Within SCAN, SrMg2InZn (space group I4mm) (on the lattice of SrMg2InSn) is found to have a N(E) within ~0.2 eV of E_F of 0.606 states/eV per atom. Within r²SCAN, rhombohedral GaHf₂O (space group R3m) (cell parameters taken from Ti₂GaO) is found to have a N(E) within ~0.2 eV of E_F of 0.726 states/eV per atom and a ⟨v_F⟩ of 2.722 10⁵ m/s. Within r²SCAN, rhombohedral Al₄Co₂Mn (space group R-3m) (remark: not the ground state) is found to have a N(E) within ~0.2 eV of E_F of 0.365 states/eV per atom, a spin polarisation of the electronic states near the Fermi level of -28.65 % and a largest on-site spin moment of 3.272 μ_B. orthorhombic TaTiW (space group Imma) was studied in HSE06, where its N(E) within ~0.2 eV of E_F equals 0.779 states/eV per atom. orthorhombic NbPt₂ (space group Immm) (cell parameters taken from NbCo₂) was studied in optB88-vdW, where its N(E) within ~0.2 eV of E_F equals 0.500 states/eV per atom and its ⟨v_F⟩ equals 6.354 10⁵ m/s. hexagonal GeHf₂N (space group P6₃/mmc) ((0001)-plane biaxial strain: -2.4%) was studied in r2SCAN-L, where its N(E) within ~0.2 eV of E_F equals 0.343 states/eV per atom, its strain energy equals 11.45 meV atom⁻¹ and its ⟨σ_∥⟩ (tension positive) equals -5.043 GPa. Mo4InC2As (space group P-6m2) was studied in r2SCAN+D3(BJ)-ATM, where its N(E) within ~0.2 eV of E_F equals 0.567 states/eV per atom. tetragonal AuBaGe₃ (space group I4mm) was studied in MVS, where its N(E) within ~0.2 eV of E_F equals 0.211 states/eV per atom. tetragonal Rh₂TaW₅ (space group P-4m2) was studied in OFR2, where its N(E) within ~0.2 eV of E_F equals 1.083 states/eV per atom. orthorhombic CuO₂Sr ((010)-plane biaxial strain: -2%) was studied in r²SCAN (remark: doubtful: a missing or small moment may come from starting with too little spin, or none), where its N(E) within ~0.2 eV of E_F equals 0.171 states/eV per atom. Within HSE06, rhombohedral NaSbTe₂Zr₂ (space group R-3m) is found to have a N(E) within ~0.2 eV of E_F of 0.294 states/eV per atom. Within GGA-PBEsol, AuCu3In2 (space group Amm2) is found to have a N(E) within ~0.2 eV of E_F of 0.232 states/eV per atom, a Drude plasma energy ħω_p averaged over directions of 7.680 eV and a direction-averaged ρλ of 10.25 10⁻¹⁶ Ω m². Within GGA-PBEsol, cubic AgAuMg₂ (space group Fm-3m) is found to have a N(E) within ~0.2 eV of E_F of 0.268 states/eV per atom, a ⟨v_F⟩ of 12.78 10⁵ m/s, a Voigt–Reuss–Hill shear modulus of 32.94 GPa, an E_VRH of 87.43 GPa, a C11 of 102.2 GPa and a C12 of 75.50 GPa. Within OFR2, L12 MnZn₃ (space group Pm-3m) (remark: not the ground state) is found to have a N(E) within ~0.2 eV of E_F of 0.545 states/eV per atom, a ⟨v_F⟩ of 5.323 10⁵ m/s, a spin polarisation of the electronic states near the Fermi level of -34.33 % and a largest on-site spin moment of 3.074 μ_B. Measurements on MnZn3 (α) find an ordered moment of 2.5 μB (for Mn, neutron diffraction). cubic BiHf₃ (space group Pm-3n) (cell parameters taken from Nb₃Bi) was studied in HSE06, where its N(E) within ~0.2 eV of E_F equals 0.727 states/eV per atom. cubic Co₄NiTi (space group F-43m) was studied in GGA-PBEsol, where its N(E) within ~0.2 eV of E_F equals 1.556 states/eV per atom, its spin polarisation of the electronic states near the Fermi level equals -69.93 %, its Voigt–Reuss–Hill shear modulus equals 86.35 GPa, its E_VRH equals 226.4 GPa, its C11 equals 299.7 GPa and its C12 equals 149.4 GPa. RbF2 (space group I4/mmm) was studied in AM05, where its N(E) within ~0.2 eV of E_F equals 1.473 states/eV per atom and its ⟨v_F⟩ equals 1.077 10⁵ m/s. ZrNb3CN3 (space group Amm2) was studied in LDA, where its N(E) within ~0.2 eV of E_F equals 0.313 states/eV per atom. tetragonal CoZr₅ (space group P4/mmm) (cell parameters taken from Ti₅Co) was studied in GGA-PBEsol, where its N(E) within ~0.2 eV of E_F equals 0.876 states/eV per atom. hexagonal niobium monoselenide (space group P6₃/mmc) was studied in HSE06, where its N(E) within ~0.2 eV of E_F equals 0.603 states/eV per atom and its ⟨v_F⟩ equals 5.875 10⁵ m/s. orthorhombic GeTi (space group Pnma) (cell parameters taken from ZrGe) was studied in LDA, where its N(E) within ~0.2 eV of E_F equals 0.488 states/eV per atom. orthorhombic C₄Hf₃Mo (space group Cmmm) was studied in HSE06, where its N(E) within ~0.2 eV of E_F equals 0.306 states/eV per atom, its Voigt–Reuss–Hill shear modulus equals 212.4 GPa, its E_VRH equals 507.6 GPa, its ν_VRH equals 0.195, its longitudinal wave velocity of the polycrystalline aggregate equals 6.835 km s⁻¹ and its polycrystalline transverse sound velocity equals 4.207 km s⁻¹. YNiO3 (space group R-3c) was studied in MS1, where its N(E) within ~0.2 eV of E_F equals 0.334 states/eV per atom. rhombohedral Nb₃Pt₂V₃ (space group R32) was studied in r²SCAN (remark: doubtful: the average over energy may be far from the value at the Fermi level itself, and can even change the other way), where its N(E) within ~0.2 eV of E_F equals 1.397 states/eV per atom.